{"compound": "reaction Rh(CH2CHCHCH2)(Cp)* + O* → Rh(Cp)* + CH2CHCHCH2O* on Rh(211) precovered with 7.9 O per nm²", "system": "1.78 nm² cell", "method": "harmonic transition-state theory on rev-vdW-DF2", "remark": "this method missed its lab check on clean surfaces' barriers; the layer rearranges into a higher form than its reference, and a lower one may exist; may be too fast, as any rise to the separated fragments isn't counted", "log10 of the forward rate constant in s⁻¹ (200 °C, per site at unit coverages)": -8.3, "log10 of the forward rate constant in s⁻¹ (300 °C, per site at unit coverages)": -4.3, "log10 of the forward rate constant in s⁻¹ (400 °C, per site at unit coverages)": -1.5}
{"compound": "reaction IrCp(CO)2* → Ir(CO)2* + (Cp)* on Ir(211) precovered with 7.7 NH per nm²", "system": "1.82 nm² cell", "method": "harmonic transition-state theory on r2SCAN+rVV10//rev-vdW-DF2", "remark": "the same calculation in rev-vdW-DF2 missed its lab check on clean surfaces' barriers; the barrier may be too high, as the path starts above the reactants' lowest state; may be too fast, as any rise to the separated fragments isn't counted", "log10 of the forward rate constant in s⁻¹ (200 °C)": 8.7, "log10 of the forward rate constant in s⁻¹ (300 °C)": 9.6, "log10 of the forward rate constant in s⁻¹ (400 °C)": 10.2, "log10 of the reaction probability per collision from the gas (300 °C, if the layer doesn't block it)": 0.0}
{"compound": "the reaction Ru(C2H5)Cp(CO)2* → Ru(C2H5)(CO)2* + (Cp)* on Ru(10-15) precovered with 11.8 H per nm²", "system": "1.69 nm² cell", "method": "harmonic transition-state theory on optB88-vdW//rev-vdW-DF2", "remark": "the same calculation in rev-vdW-DF2 missed its lab check on clean surfaces' barriers; the barrier may be too high, as the path starts above the reactants' lowest state; DFT didn't follow the whole path; may be too fast, as any rise to the separated fragments isn't counted", "log10 of the forward rate constant in s⁻¹ (200 °C)": 1.4, "log10 of the forward rate constant in s⁻¹ (300 °C)": 3.4, "log10 of the forward rate constant in s⁻¹ (400 °C)": 4.8, "log10 of the reaction probability per collision from the gas (300 °C, if the layer doesn't block it)": -0.1}
{"compound": "surface reaction MoF6_ads → MoF5_ads + F_ads on Mo(321) with 10.8 × 10¹⁴ cm⁻² of preadsorbed F", "system": "1.11 nm² cell", "method": "harmonic transition-state theory on r2SCAN+rVV10//rev-vdW-DF2", "remark": "the same calculation in rev-vdW-DF2 missed its lab check on clean surfaces' barriers; it may split as it lands; may be too fast, as any rise to the separated fragments isn't counted", "log10 of the forward rate constant in s⁻¹ (200 °C)": 10.2, "log10 of the forward rate constant in s⁻¹ (300 °C)": 10.5, "log10 of the forward rate constant in s⁻¹ (400 °C)": 10.8}